First-principles data

| Compound | System | Functional | Remark | Log10 of the Eyring rate per bond in s⁻¹ (80 °C, 1 mol/L of etchant) |
|---|---|---|---|---|
| aqueous cleavage of the Si-O bond of Si(CH3)3-OSiH3 (a cluster model of a low-k organosilicate) by H2O2 (keeping its O-O bond) | extra explicit waters: 3, etchant: 1 M, mechanism: associative | r2SCAN-D4/SMD//B3LYP-D4 | this method missed its lab check; the change with temperature is unreliable | -7.0 |
| In–O bond cleavage in In(OH)F(H₂O)-OIn(OH)₂(H₂O) (a cluster model of In₂O₃) by F⁻ in aqueous solution | explicit solvation by 3 further H2O, 1 mol dm⁻³ etchant, mechanism in which the metal first coordinates the new ligand | PBE0-D3(BJ)/SMD//B3LYP-D4 | this method missed its lab check; the change with temperature is unreliable; rough, as its top isn't a saddle; the metal has fewer neighbors than in many solids, so may react far more easily than its film; the metal may hold too few waters; ωB97M-V's barriers on metals are below measured ones; forms with a further bridge, which can be much lower, were left out | 8.4 |
| aqueous cleavage of the Si-O bond of Si(OH)2-O in the ring Si(OH)2O(Si(OH)2O)2 (a cluster model of strained SiO2) by F⁻ | extra explicit waters: 3, etchant: 1 M, mechanism: associative | LC-ωPBE-D3(BJ)/SMD//B3LYP-D4 | this method missed its lab check; the change with temperature is unreliable | 3.2 |
| reaction of the F⁻ anion with the silicon nitride model compound Si(NHSiH₃)(OH)₂-NHSiH₃ to break the Si–N bond under aqueous conditions | extra explicit waters: 3, etchant: 1 M, mechanism: associative | PBE0-D3(BJ)/SMD//B3LYP-D4 | this method missed its lab check; the change with temperature is unreliable; ωB97M-V's Si-N barriers are far below those from measured etch rates | 1.4 |